First-principles data

According to r2SCAN, BiZnVO<sub>5</sub> in P2<sub>1</sub>/c has a shear modulus of 34 GPa and a Young's modulus E of 88 GPa.

According to r2SCAN, Pr2Ti2O7 in Fd-3m has a shear modulus of 100 GPa and a Young's modulus E of 257 GPa.